Calculated properties

| compound | space group | case | theory | remark | result |
|---|---|---|---|---|---|
| gaseous MoCl2(NCMe)2 | - | name: bis(acetonitrile)dichloromolybdenum | ωB97M-V without VV10//ωB97X-D3(BJ) | - | dipole moment 0.03 D |
| gas-phase dissociative electron attachment e⁻ + SiH2Me2 → SiHMe2⁻ + H | - | - | PBE0-D3(BJ)//ωB97X-D3(BJ) | not checked against measurements | thermodynamic threshold energy at 0 K 2.95 eV |
| V_O near the a-Al₂O₃/a-SiO₂ interface | - | within a-Al₂O₃, 1.2 Å beyond interface 2, first shell of 2 Al | HSE06 | one site in one model; a metastable level; this method missed its lab check; includes rebonding | vertical trap level ET − EV(a-Al₂O₃) for charge +1 → 0 3.89 eV; reorganisation energy released in charge state 0 after vertical charge transition from +1 1.61 eV; vertical trap level ET − EV(a-Al₂O₃) for charge 0 → +1 0.75 eV; reorganisation energy released in charge state +1 after vertical charge transition from 0 1.53 eV; configuration coordinate displacement ΔQ for the +1/0 transition 3.0 amu^½ Å |
| gaseous AlH(SMe)⁺ | - | cation of: hydrido(methanethiolato)aluminium | ωB97M-V//ωB97X-D3(BJ) | - | multiplicity of the most stable spin state 1 |
| gaseous trimethylaluminium (AlMe3) | - | Al atom (bonded to 3 C), in the isolated-molecule limit | r²SCAN ΔSCF on r²SCAN+rVV10 geometries | its lab check passed, but lacked some of these elements; its calibration, in a metal, may not carry over | vacuum-referenced Al 2p3/2 core-level binding energy calibrated against one experimental peak 79.34 eV |
| F⁻-induced Si–N bond scission in SiH(OH)₂-NHSiH₃ (a cluster representing silicon nitride) in water | - | extra explicit waters: 3, etchant: 1 M, mechanism: associative | ωB97M-V/SMD//B3LYP-D4 | this method missed its lab check; ωB97M-V's Si-N barriers are far below those from measured etch rates | gas-phase electronic term ΔE‡_gas of the Gibbs energy of activation at 25 °C -69.1 kJ/mol; continuum solvation contribution to the Gibbs energy of activation at 25 °C 58.1 kJ/mol; zero-point vibrational energy (ZPVE) contribution to the Gibbs energy of activation at 25 °C 10.0 kJ/mol; thermal enthalpy component of the free energy barrier at 25 °C -8.7 kJ/mol; entropic barrier −TΔS‡ at 25 °C 73.9 kJ/mol |
| non-polar orthorhombic (Pbcn) HfO2 with Ce on 6.25% of the cation sites | - | stress-free, one quasi-random Hf30Ce2O64 cell | r²SCAN+rVV10 | - | cell volume per cation 36.77 Å³ |
| cubic InP | F-43m, no. 216 | Moᵢ center | r²SCAN+rVV10 with HSE06 band edges | a lower state may be missing; a further charge may be stable | lower limit of the stable charge states 0.00 e |